Simulation summary

[PBEsol+D3(BJ)] MgHg2Te3 (Imm2): me* = 0.04 m_e
[DFT (r2SCAN)] ordered Mg0.4Cd0.6S0.2Se0.8 (Imm2): me* = 0.17 m_e